First-principles data

Cs₂Rb₆AuTl₆In₅ (space group R3̄, #148) by r2SCAN+rVV10 => E_form -0.2 eV per atom
Ca₃IrO₅ (space group Pmma, #51) by DFT (r2SCAN) => E_form -2.5 eV per atom
YCr (space group P6/mmm, #191) by DFT (r2SCAN) => E_form 0.4 eV per atom
PtInSi₂ (space group P2₁/m, #11) by DFT (r2SCAN) => E_form -0.3 eV per atom
NaYV₂O₆ (space group Pmc2₁, #26) by DFT (r2SCAN) => E_form -2.9 eV per atom
SrHfPtAu₂ (space group P2₁/m, #11) by DFT (r2SCAN) => E_form -0.9 eV per atom
YMo₂Mn (space group P4/nmm, #129) by DFT (r2SCAN) => E_form 0.2 eV per atom
InRuO₄ (space group Pbcn, #60) by DFT (r2SCAN) => E_form -1.3 eV per atom
orthorhombic La2CoO4 (space group Cmce) by r2SCAN+U => E_form -3.0 eV per atom
Ga₂SiO₃ (space group P2₁, #4) by DFT (r2SCAN) => E_form -2.0 eV per atom
MgCoPdO₃ (space group C2/m, #12) by r2SCAN+U => E_form -1.4 eV per atom
ZnGeC (space group P2₁/c, #14) by DFT (r2SCAN) => E_form 0.1 eV per atom
EuTa₂S₆ (space group P3̄1m, #162) by DFT (r2SCAN) => E_form -1.4 eV per atom
NiSnSb₂S₆ (space group P2₁/c, #14) by r2SCAN+rVV10 => E_form -0.4 eV per atom
La₂Te₃ (space group I4̄2d, #122) by r2SCAN+rVV10 => E_form -1.9 eV per atom [expt.: La2Te3 (I-43d): formation enthalpy -724 kJ/mol (298 K)]
Fe₃Ga₄Ge₃ (space group Im3̄m, #229) by DFT (r2SCAN) => E_form 0.1 eV per atom